First-principles data

gas-phase dissociation GeMeBr → GeBr + CH3 by ωB97M-V//ωB97X-D3(BJ) (remark: not checked against measurements) → bond cleavage energy at 0 K 2.68 eV